Calculated properties

We ran PBEsol on a (100)-oriented surface of Au<sub>3</sub>Ge<sub>2</sub> in P-1, No. 2 (slab thickness = 4.9 Å) (remark: doubtful) and found that its D(E) averaged from about 0.2 eV below to about 0.2 eV above E<sub>F</sub> is 0.490 states/eV per atom.